Calculations on LiO in P42/mnm (+1.6% uniaxial strain along [100], other dimensions held) with HSE yield a lowest zone-centre optic mode frequency (negative when imaginary) of 141.9 cm-1.

Calculations on Ba4 Cu1 O6 Pd1 in C2/m, #12 with PET-OMat-S (machine-learned potential) yield a lowest zone-centre optic mode frequency (negative when imaginary) of 78.51 cm-1.

With PET-OMat-S+D3(BJ) (machine-learned potential), we obtain for I3 Sc1 in R-3, #148 (+3% (0001) biaxial strain, out-of-plane dimension fixed) a lowest zone-centre optic mode frequency (negative when imaginary) of 40.00 cm-1.

Calculations on Ag1 Au4 Ni1 in P4/mmm, #123 with MACE-MPA-0 (machine-learned potential) yield a lowest zone-centre optic mode frequency (negative when imaginary) of 42.19 cm-1.